Computed values

Q: What does r2SCAN ΔSCF on r2SCAN+rVV10 geometries give for a surface Zr atom (bonded to 4 O, and to 2 O of the adsorbate; 0.8 Å below the adsorbate-free surface's top heavy atom) beside reacted acetylacetone (enol) (split into C5H7O2 (on Zr) and H (on O)) on bare monoclinic ZrO2(001) (coverage 0.93 per nm²) (remark: its lab check passed, but had no case like this; the surface is metastable, as it has a lower form; its calibration, in a metal, may not carry over; other products may be lower; less sure for a transition metal in a compound)?
A: The core-level Zr 3d5/2 binding energy (from the vacuum level of the adsorbate-free surface, calibrated to one measured line) is 187.20 eV.